Calculated properties

[r²SCAN ΔSCF on r²SCAN+rVV10 geometries] hydroxylated monoclinic HfO2(001), with 7.6 bridging OH per nm², C atom (in C6H16HfN2; bonded to 3 H and C; one of 2 alike) of the adsorbed product of the step O-H* + O-Hf(NEtMe)3* → (O)2Hf(NEtMe)2* + HNEtMe (earlier: Hf(NEtMe)4 binds at O-H and loses NEtMe as HNEtMe), coverage 0.95 per nm² (remark: not checked against measurements; the product may have lower forms): C 1s binding energy shift relative to C bonded to 3 H and one C in gas-phase Hf(NEtMe)4 = -0.59 eV, initial-state part of the C 1s shift (relative to C bonded to 3 H and C in gaseous Hf(NEtMe)4) = 0.33 eV, final-state (screening) part of the C 1s shift (relative to C bonded to 3 H and C in gaseous Hf(NEtMe)4) = -0.92 eV
[HSE06 ΔSCF on r²SCAN+rVV10 geometries] α-cristobalite SiO2(101) slab with single (Q3) silanols at a coverage of 4.9 nm⁻², C atom (in a molecule with no bond to the surface; bonded to 3 H and C) of intact adsorbed SiMe3(OEt), adsorbate coverage of 0.61 per nm² (remark: not checked against measurements): core-level C 1s binding-energy shift (relative to C bonded to 3 H and C in gaseous SiMe3(OEt)) = -0.02 eV
[RPBE ΔSCF on r²SCAN+rVV10 geometries] TiN(111) with a mixed O/OH termination (O:OH = 2:1) filling all sites of the next N layer, C atom (bonded to 3 F and C; one of 2 alike) of intact adsorbed hexafluoroacetylacetone (enol), adsorbate coverage of 1.08 per nm² (remark: not checked against measurements; an idealized termination; a bond of the surface opens): core-level C 1s binding-energy shift (relative to C bonded to 3 F and C in gaseous Hhfac, 1.32, 1.34, 1.35 and 1.54 Å from its heavy neighbours, after adding the adsorbate-free surface's work function) = -3.38 eV
[PBEsol ΔSCF on r²SCAN+rVV10 geometries] bare Mo(110), C atom (in C6H5CoO; bonded to H, 2 C and Co; one of 5 alike) of the adsorbed product of the step CoCp(CO)2 → Co(C5H5)(CO)* + CO*, coverage 0.89 per nm² (remark: not checked against measurements; the product may have lower forms): core-level C 1s binding-energy shift (relative to C bonded to H, 2 C and Co in gaseous CoCp(CO)2, after adding the adsorbate-free surface's work function) = -1.43 eV
[r²SCAN ΔSCF on r²SCAN+rVV10 geometries] Si(100)-2×1 surface saturated with H–Si–Si–OH dimers, all oriented the same way within a row, C atom (in a molecule with no bond to the surface; bonded to 2 C and N) of intact adsorbed aniline, adsorbate coverage of 0.85 per nm² (remark: not checked against measurements): C 1s core-level shift (CLS) referenced to C bonded to N and 2 C atoms in gas-phase PhNH2 = -0.87 eV, initial-state part of the C 1s shift (relative to C bonded to N and 2 C in gaseous aniline) = 0.30 eV, final-state (screening) part of the C 1s shift (relative to C bonded to N and 2 C in gaseous aniline) = -1.17 eV
[r²SCAN ΔSCF on r²SCAN+rVV10 geometries] clean Ru(0001) surface, C atom (bonded to H, 2 C and Ru; one of 6 alike) of intact adsorbed RuCp2, adsorbate coverage of 0.99 per nm² (remark: not checked against measurements; partly dissociated, with a bond stretched by over 18%; at best metastable, as a reacted form is lower): C 1s CLS (reference: C bonded to H, 2 C and Ru in RuCp2 gas, adsorbate-free surface WF added) = -0.40 eV, initial-state part of the C 1s shift (relative to C bonded to H, 2 C and Ru in gaseous RuCp2, after adding the adsorbate-free surface's work function) = 1.97 eV, final-state (screening) part of the C 1s shift (relative to C bonded to H, 2 C and Ru in gaseous RuCp2, after adding the adsorbate-free surface's work function) = -2.37 eV
[r²SCAN ΔSCF on r²SCAN+rVV10 geometries] hydroxylated α-Al2O3(0001), with 15.3 bridging OH per nm², C atom (in CH4AlO; bonded to 3 H and Al) of the adsorbed product of the step O-AlMe2* + H2O → O-AlMe(OH)* + CH4 (earlier: AlMe3 monomer binds at O-H and loses Me as CH4), coverage 0.73 per nm² (remark: not checked against measurements; the product may have lower forms): ΔBE(C 1s) vs. C bonded to 3 H and Al in AlMe3(g) = -2.11 eV, C 1s core-level shift in the initial-state approximation, referenced to C bonded to 3 H and Al in gaseous Al(CH3)3 = -1.31 eV, final-state (screening) part of the C 1s shift (relative to C bonded to 3 H and Al in gaseous AlMe3) = -0.80 eV
[r²SCAN ΔSCF on r²SCAN+rVV10 geometries] bare Cu(100), C atom (bonded to H and 2 C, and to Cu of the surface; one of 3 alike) of intact adsorbed pyridine, coverage 0.99 per nm² (remark: not checked against measurements): core-level C 1s binding-energy shift (relative to C bonded to H and 2 C in gaseous pyridine, 1.39 and 1.39 Å from its heavy neighbours, after adding the adsorbate-free surface's work function) = -2.13 eV, initial-state part of the C 1s shift (relative to C bonded to H and 2 C in gaseous pyridine, 1.39 and 1.39 Å from its heavy neighbours, after adding the adsorbate-free surface's work function) = 1.33 eV, final-state (screening) part of the C 1s shift (relative to C bonded to H and 2 C in gaseous pyridine, 1.39 and 1.39 Å from its heavy neighbours, after adding the adsorbate-free surface's work function) = -3.46 eV
[PBEsol ΔSCF on r²SCAN+rVV10 geometries] clean Ir(111) surface, C atom (bonded to 2 H and 2 C) of intact adsorbed CpH, adsorbate coverage of 0.98 per nm² (remark: not checked against measurements): core-level C 1s binding-energy shift (relative to C bonded to 2 H and 2 C in gaseous CpH, after adding the adsorbate-free surface's work function) = -1.32 eV